r2SCAN run on YGd3O6 [R-3, no. 148], hydrogen at an interstitial site finished: change in total magnetic moment of the cell on adding one H atom = 1 μ_B